CoAu5Sn2 (space group Pm) was studied in HSE06, where its density of states within about 0.4 eV of the Fermi level equals 0.277 states/eV per atom, its spin polarisation near the Fermi level equals -1.78 % and its largest spin moment on one atom equals 1.934 μB.
Within HSE06, the (10-10) surface of rhombohedral polonium (t_film = 5.5 Å) (remark: doubtful: it includes the strain energy of another functional's geometry) is found to have a surface energy of 0.31 J/m2.
Within PBEsol, the neutral antimony vacancy (VSb) (11-fold site) in Cs₂Sb (space group Pnma) (48-atom supercell) (remark: doubtful: the result may have an error that comes from the set-up or the analysis) is found to have a largest spin moment on one atom of 0.047 μB.
Within r²SCAN+SOC, the neutral magnesium vacancy (VMg) in ordered Ba₁.₅Ca₀.₅Mg (space group P4/mmm) (vs. pure elements, 24 atoms/cell) (remark: doubtful: it includes the strain energy of another functional's geometry) is found to have a defect formation energy of 0.60 eV.